[HSE12s] PtPd5GeSi2 (space group Amm2), (010) surface, 22.3 Å film: theoretical bandgap energy = 0.00 eV
[HSE06 hybrid DFT] Ti2Ni (space group Cmcm), (010) facet, thickness t = 8.6 Å: theoretical bandgap energy = 0.00 eV
[HSE06 hybrid DFT] CaFeC, (100)-oriented slab, around 12 Å in thickness, indices relative to the ordered structure's axes, outermost Ca exchanged for Y: theoretical bandgap energy = 0.00 eV
[HSE06 hybrid DFT] HfZr2Sc3CoBi2 (space group Amm2): theoretical bandgap energy = 0.00 eV
[DFT (PBEsol)] TaV5C6 (space group C2/m), (010) facet, thickness t = 13.3 Å: theoretical bandgap energy = 0.00 eV
[DFT (PBEsol)] NaCdAs (space group Pnma), (001) facet, thickness t = 12.0 Å: theoretical bandgap energy = 0.00 eV
[r2SCAN meta-GGA] Li2BrI (space group I-42d), (110) surface, 6.4 Å film: theoretical bandgap energy = 5.25 eV
[DFT (PBEsol)] Sn2GeSi (space group P21/m): theoretical bandgap energy = 0.00 eV
[DFT (PBEsol)] In2Te (space group C2/m), (001) surface, 12.4 Å film: theoretical bandgap energy = 0.00 eV
[HSE06 hybrid DFT] Hf4Ni4Si5Ge3 (space group Cm): theoretical bandgap energy = 0.00 eV
[DFT (PBEsol)] NiAuSnSb (space group P3m1), (11-20) facet, thickness t = 4.1 Å: theoretical bandgap energy = 0.00 eV
[r2SCAN meta-GGA] Fe2GeO5 (space group Cmcm), (001) facet, thickness t = 14.2 Å (remark: doubtful: the gap is so narrow that the bands may be crossed or inverted): theoretical bandgap energy = 0.09 eV